First-principles data

* HfGeO4 (hafnium germanate) [Cmmm, #65], under biaxial strain of +3% in the (001) plane, other dimensions fixed: PBEsol strain energy 26.34 meV per atom, avg. in-plane stress (+ = tension) 12.19 GPa
* Ba3Sc4O9 [R-3, #148], under biaxial strain of +4.5% in the (11-20) plane, other dimensions fixed: rigid-ion Morse (force field) strain energy 49.78 meV per atom, avg. in-plane stress (+ = tension) 10.80 GPa
* gray tin (tin), ε_biax = +0.5% in the (110) plane: PET-OMat-S (machine-learned potential) strain energy 0.377 meV per atom, avg. in-plane stress (+ = tension) 0.316 GPa
* Cs2MgH4 [I4/mmm, #139], under biaxial strain of +2.4% in the (100) plane, other dimensions fixed: PBEsol+D3 strain energy 2.959 meV per atom, avg. in-plane stress (+ = tension) 0.999 GPa
* SnGe4SSe4 [R3m, #160], uniaxially strained by -3% along [0001]: r2SCAN strain energy 1.115 meV per atom, uniaxial stress (tension positive) -0.548 GPa
* IrN2 [P21/c], +1.5% uniaxial strain along [100]: PBEsol strain energy 4.512 meV per atom, uniaxial stress (tension positive) 10.53 GPa
* InGa3Sb3As [Pmm2], -0.75% uniaxial strain along [100]: MACE-MPA-0 (machine-learned potential) strain energy 0.306 meV per atom, uniaxial stress (tension positive) -0.447 GPa
* Mg2Si [Fm-3m], +1% uniaxial strain along [111]: vdW-DF-C09 strain energy 0.793 meV per atom, uniaxial stress (tension positive) 1.144 GPa
* Mg2Pb3S3Se2 [R-3m, #166], ε_biax = -1% in the (10-10) plane: r2SCAN strain energy 1.586 meV per atom, avg. in-plane stress (+ = tension) -1.062 GPa
* Pb3Sn3S4Se2 [P3m1, #156], uniaxially strained by -1% along [0001]: N12 strain energy 0.294 meV per atom, uniaxial stress (tension positive) -0.289 GPa
* Ta4CoSi [I422, #97], uniaxially strained by +0.8% along [110]: PET-OMat-S (machine-learned potential) strain energy 0.754 meV per atom, uniaxial stress (tension positive) 1.900 GPa
* AlB2N3 [P-4m2, #115], under biaxial strain of +1.5% in the (001) plane, other dimensions fixed: OFR2 strain energy 6.638 meV per atom, avg. in-plane stress (+ = tension) 9.907 GPa
* TiIr7 [Fm-3m, #225], ε_biax = -1% in the (001) plane: PET-OMat-S (machine-learned potential) strain energy 5.073 meV per atom, avg. in-plane stress (+ = tension) -5.677 GPa
* ScGaAlN3 [I4mm, #107], uniaxial ε_[001] = +1.6%, ε⊥ = 0: PET-OMat-S (machine-learned potential) strain energy 2.558 meV per atom, uniaxial stress (tension positive) 4.872 GPa
* Ga6AlAsSb6 [Imm2, #44], uniaxially strained by +0.5% along [100]: SG4 strain energy 0.150 meV per atom, uniaxial stress (tension positive) 0.413 GPa
* Sr2SnO4 (strontium orthostannate) [Cmce, #64], ε_biax = -1% in the (100) plane: MACE-MPA-0+D3(BJ) (machine-learned potential) strain energy 2.239 meV per atom, avg. in-plane stress (+ = tension) -2.414 GPa
* CuPS3 [P42/mnm, #136], uniaxially strained by +3.6% along [001]: r2SCAN strain energy 5.008 meV per atom, uniaxial stress (tension positive) 2.214 GPa
* beta1-Cu3Al [Fm-3m], +1% uniaxial strain along [001]: EAM (force field) strain energy 0.027 meV per atom, uniaxial stress (tension positive) 0.050 GPa
* LiNbO3-type lithium tantalate, uniaxially strained by -3% along [0001]: PBEsol strain energy 6.658 meV per atom, uniaxial stress (tension positive) -6.682 GPa
* BaPbLu4O8 [Amm2, #38], ε_biax = +3% in the (001) plane: r2SCAN strain energy 17.55 meV per atom, avg. in-plane stress (+ = tension) 6.140 GPa
* 15R-silicon carbide, uniaxially strained by +1.6% along [11-20]: Tersoff (force field) strain energy 3.669 meV per atom, uniaxial stress (tension positive) 7.093 GPa
* LaLuNb2O8 [Cm, #8], ε_biax = +1% in the (001) plane: r2SCAN strain energy 1.998 meV per atom, avg. in-plane stress (+ = tension) 2.397 GPa
* In2GaAsSb2 [P3m1, #156], ε_biax = -0.75% in the (0001) plane: SG4 strain energy 1.123 meV per atom, avg. in-plane stress (+ = tension) -0.764 GPa
* ZnAl2SnO6 [P-3m1, #164], ε_biax = +0.8% in the (0001) plane: r²SCAN+D3(BJ) strain energy 1.553 meV per atom, avg. in-plane stress (+ = tension) 2.820 GPa
* GeSi3 [R-3, #148], ε_biax = +1% in the (0001) plane: PET-OMAD-S (machine-learned potential) strain energy 1.790 meV per atom, avg. in-plane stress (+ = tension) 1.454 GPa
* In2NAs [P-4m2, #115], ε_biax = -0.8% in the (001) plane: PET-OMAD-S (machine-learned potential) strain energy 1.037 meV per atom, avg. in-plane stress (+ = tension) -0.905 GPa
* CuAlCOCl4 [P-1, #2], uniaxially strained by +0.5% along [100]: r²SCAN+D4 strain energy 0.033 meV per atom, uniaxial stress (tension positive) 0.059 GPa
* In2Ga2SSe3 [Pm, #6], ε_biax = -1% in the (001) plane: rVV10 strain energy 1.448 meV per atom, avg. in-plane stress (+ = tension) -0.865 GPa
* rock salt cadmium(II) sulfide [Fm-3m, #225], ε_biax = +1% in the (001) plane: AM05 strain energy 1.962 meV per atom, avg. in-plane stress (+ = tension) 1.538 GPa
* Mg2STe [R3m, #160], ε_biax = +1.5% in the (0001) plane: PET-MAD-S 1.6 (machine-learned potential) strain energy 3.299 meV per atom, avg. in-plane stress (+ = tension) 1.213 GPa
* Mg2PbSiSb4 [I-4], -1.6% biaxial strain in the (001) plane: optB88-vdW strain energy 2.498 meV per atom, avg. in-plane stress (+ = tension) -0.743 GPa
* TeO3 (tellurium trioxide) [R-3c, #167], ε_biax = -1.6% in the (10-10) plane: r2SCAN strain energy 5.793 meV per atom, avg. in-plane stress (+ = tension) -5.089 GPa